Calculated properties

bare Si(100), with buckled dimers (p(2×2)), O atom (bonded to H and O) of intact adsorbed H2O2, coverage 0.85 per nm² by r²SCAN ΔSCF on r²SCAN+rVV10 geometries (remark: not checked against measurements; at best metastable, as a reacted form is lower) -> initial-state part of the O 1s shift (relative to O bonded to H and O in gaseous H2O2) 1.48 eV
amorphous SiO2 with 4.1 Si-CH3 per nm², O atom (in O2; bonded to O, and to C of the surface) of reacted O2 (turned into CH3O2 (with CH3 from the slab, on Si)), coverage 0.69 per nm² by r²SCAN ΔSCF on r²SCAN+rVV10 geometries (remark: its lab check passed, but had no case like this; one small patch, and a learned potential made the glass; other products may be lower) -> initial-state term of ΔEB(O 1s) relative to the substrate line 1.92 eV
hydroxylated (0001) surface of α-Al₂O₃ with a bridging OH density of 15.3 nm⁻², O atom (in a molecule with no bond to the surface; bonded to C; accepting 3 H bonds from O) of intact adsorbed hexafluoroacetylacetone (enol), coverage 0.73 per nm² by r²SCAN ΔSCF on r²SCAN+rVV10 geometries (remark: its lab check passed, but had no case like this; at best metastable, as a reacted form is lower) -> initial-state term of ΔEB(O 1s) relative to the substrate line 3.40 eV
hafnium silicate (HfSiO₄) (I4₁/amd), missing Hf atom, charge -2, atom: O with 1 O at 1.49 Å, 1 Si at 1.71 Å and 1 Hf at 2.35 Å, 2.3 Å from the defect by r²SCAN ΔSCF (remark: such values missed their lab check) -> initial-state O 1s binding-energy shift with respect to the pristine crystal 2.05 eV
clean β-Si₃N₄(0001) surface, O atom (in O2; bonded to O, and to N of the surface) of reacted O3 (split into O (on Si) and O2 (on N and Si)), coverage 0.67 per nm² by r²SCAN ΔSCF on r²SCAN+rVV10 geometries (remark: not checked against measurements; the surface is metastable, as it has a lower form; other products may be lower) -> initial-state component of the O 1s binding-energy shift with respect to O bonded to one other O in the free O₃ molecule 0.35 eV
model 3 of the SiO₂/Si(001) interface, O atom (bonded to 2 Si at 1.62 to 1.64 Å with an angle of 132°; 3.4 Å from the defect's centre; 1.6 Å into the Si from the interface) at a Si dangling bond (backed by three Si, a model of the Pb1 centre) (charge 0; spin moment 1 μB; 1.1 Å into the Si from the interface) in a stack by PBEsol ΔSCF on HSE06 geometries (remark: atoms' shifts narrowly missed their lab check; one small model of the interface; includes this model's interface dipole) -> O 1s ΔBE (initial-state part, ref. mean BE inside a-SiO₂ without the defect) -0.22 eV, ΔBE(O 1s), final-state component, w.r.t. avg. BE inside defect-free a-SiO₂ -1.41 eV